Calculations on BaGa<sub>2</sub>O<sub>4</sub> (barium gallate) (Cc) (at 600 kelvin) with r²SCAN yield a lattice thermal conductivity (κ<sub>l</sub>) along [100] of 1.4 W m-1 K-1, a LTC along the b-axis of 1.1 W m-1 K-1 and a κ<sub>L</sub> along c of 1.7 W m-1 K-1.
Calculations on BaSr2Sb2 (P-3m1) (at 300 K) with r²SCAN+rVV10 yield a lattice thermal conductivity (κ<sub>l</sub>) along [100] of 1.7 W m-1 K-1, a LTC along the b-axis of 1.7 W m-1 K-1 and a κ<sub>L</sub> along c of 2.1 W m-1 K-1.